We ran PET-MAD-S 1.6 (machine-learned potential) on the (110) surface plane of silver sesquioxide (Ag$_{2}$O$_{3}$) [Fdd2] (12.1 Å slab) and found that its surface energy σ is 1.57 J/m2.